Calculated properties

La2NiAl4Ge2 (space group I4/mmm, no. 139), Sr substitutional on La, substitution level 1/8
functional: r²SCAN+rVV10
density of states within about 0.4 eV of the Fermi level: 0.422 states/eV per atom

ScRuRh2B (space group P4/mmm, no. 123), neutral H interstitial defect, periodic cell with 30 atoms
functional: GGA-PBEsol
density of states within about 0.4 eV of the Fermi level: 0.550 states/eV per atom

Cs2NbClI5 (space group I4mm, no. 107), neutral missing I atom (site 1 of 2), periodic cell with 36 atoms
functional: r²SCAN
density of states within about 0.4 eV of the Fermi level: 0.796 states/eV per atom

rhombohedral perovskite LaCuO3, vanadium substitutional on La, substitution level 1/8
functional: r²SCAN
density of states within about 0.4 eV of the Fermi level: 0.269 states/eV per atom

Sr2Pd3AlSi4 (space group P-4m2, no. 115)
functional: GGA-PBEsol
density of states within about 0.4 eV of the Fermi level: 0.369 states/eV per atom

Y8Sb3Te4S (space group R-3m)
functional: r²SCAN+rVV10
density of states within about 0.4 eV of the Fermi level: 0.405 states/eV per atom

U2Ir2Sn (space group P4/mbm, no. 127), neutral missing U atom, periodic cell with 30 atoms
functional: r²SCAN
density of states within about 0.4 eV of the Fermi level: 1.192 states/eV per atom
spin polarisation near the Fermi level: 51.76 %
net spin moment of the cell: 20.28 μB
largest spin moment on one atom: 1.825 μB

CuPdAu7 (space group P312, no. 149)
functional: revTPSS
density of states within about 0.4 eV of the Fermi level: 0.321 states/eV per atom

Ca2Ir4ZnGe3 (space group P-4m2, no. 115), neutral missing Ir atom (site 3 of 3), periodic cell with 30 atoms
functional: r²SCAN
density of states within about 0.4 eV of the Fermi level: 0.365 states/eV per atom

Ti6IrBi (space group Pm-3, no. 200), Co substitutional on Ir, substitution level 1/4
functional: GGA-PBEsol
density of states within about 0.4 eV of the Fermi level: 1.182 states/eV per atom

ZrV2SnSe8 (space group P2/m), Hf substituting for V (site 1 of 2), 1 in 4
functional: r²SCAN+D3(BJ)
density of states within about 0.4 eV of the Fermi level: 0.414 states/eV per atom
spin polarisation near the Fermi level: 58.55 %
net spin moment of the cell: 3.073 μB
largest spin moment on one atom: 1.584 μB

CaZnIn (space group P31m)
functional: LDA
density of states within about 0.4 eV of the Fermi level: 0.584 states/eV per atom

Ti2PSb (space group P63/mmc), Cd substituting for Sb, 12.5% Cd
functional: HSE
density of states within about 0.4 eV of the Fermi level: 0.384 states/eV per atom

LaCuIrGe2 (space group I-4m2, no. 119), Pd substitutional on Ir, substitution level 1/5
functional: HSE
density of states within about 0.4 eV of the Fermi level: 0.443 states/eV per atom

HfPd2Au (space group P4/mmm, no. 123), neutral Hf antisite on the Au site, periodic cell with 32 atoms
functional: r²SCAN+SOC
density of states within about 0.4 eV of the Fermi level: 0.408 states/eV per atom

Cu8Ge (space group I4/mmm, no. 139), Mn substitutional on Cu (next to 10 Cu and 2 Ge), substitution level 1/24
functional: r²SCAN
density of states within about 0.4 eV of the Fermi level: 0.324 states/eV per atom
spin polarisation near the Fermi level: -5.67 %
net spin moment of the cell: 4.038 μB
largest spin moment on one atom: 3.873 μB

LaPt4Zn6 (space group P-6m2), Ag substituting for Zn (11-fold site), 1 in 18
functional: HSE
density of states within about 0.4 eV of the Fermi level: 0.316 states/eV per atom

Zr3NbN3 (space group Cmcm, no. 63)
functional: GGA-PBEsol
density of states within about 0.4 eV of the Fermi level: 0.458 states/eV per atom
shear modulus (Hill average): 110.6 GPa
Young's modulus (Hill average): 287.1 GPa
Poisson's ratio (Hill average): 0.298
longitudinal speed of sound in a polycrystal: 7.171 km/s
transverse speed of sound in a polycrystal: 3.848 km/s

Ba2Pd3In (space group R-3m, no. 166), neutral N interstitial defect, periodic cell with 24 atoms
functional: LDA
density of states within about 0.4 eV of the Fermi level: 0.479 states/eV per atom

ZrCo4Pd (space group F-43m, no. 216), neutral C interstitial defect, periodic cell with 24 atoms
functional: HISS
density of states within about 0.4 eV of the Fermi level: 0.302 states/eV per atom
spin polarisation near the Fermi level: 8.70 %
net spin moment of the cell: 28.43 μB
largest spin moment on one atom: 2.138 μB

MoCrC (space group P3m1, no. 156), neutral missing Cr atom, periodic cell with 27 atoms
functional: LDA
density of states within about 0.4 eV of the Fermi level: 0.681 states/eV per atom

Nb3V8Al (space group P3m1, no. 156), neutral Al antisite on the Nb site (next to 4 Nb and 12 V), periodic cell with 36 atoms
functional: r²SCAN
density of states within about 0.4 eV of the Fermi level: 1.134 states/eV per atom

Th3P4-type Np3As4 (space group I-43d, no. 220), Ti substitutional on Np, 16.7% Ti doping
functional: OFR2
density of states within about 0.4 eV of the Fermi level: 1.141 states/eV per atom
spin polarisation near the Fermi level: 74.85 %
net spin moment of the cell: 15.1 μB
largest spin moment on one atom: 3.137 μB

Ca5Pd2 (space group P-1, no. 2)
functional: r²SCAN+rVV10+SOC
density of states within about 0.4 eV of the Fermi level: 0.571 states/eV per atom